According to DFT (PBEsol), In2AuSrGe (I4mm, no. 107) has a density of states within about 0.2 eV of the Fermi level of 0.261 states/eV per atom.